Calculated properties

- YScIn6 [P4/mmm]: DFT (PBEsol) volume per atom 23.3 Å^3/atom
- Na2BaO2 [P-3m1]: DFT (PBEsol) G_VRH 35.73 GPa, modulus of elasticity (Hill average) 89.72 GPa, single-crystal elastic constant C11 106.8 GPa, single-crystal elastic constant C12 36.56 GPa, single-crystal elastic constant C13 42.05 GPa
- AlGaCuHf [#47]: PET-OMAD-S (machine-learned potential) volume per atom 15.5 Å^3/atom
- Zr2Nb2Cu [I4/mmm]: SCAN volume per atom 18.5 Å^3/atom
- Ru4NiPd3P4 [P-43m]: hybrid DFT (HSE06) incompressibility 242 GPa
- SrN3I [P21/m]: hybrid DFT (HSE06) computed minimum direct energy gap 4.114 eV
- HgCdSTe [#25], -0.8% biaxial strain in the (001) plane: DFT (r2SCAN) (remark: without LO-TO splitting) maximum zone-center phonon frequency (no LO-TO splitting) 258 cm-1
- Hg2Zn3S2Se3 [R3m]: r2SCAN+rVV10 computed band gap 0.33 eV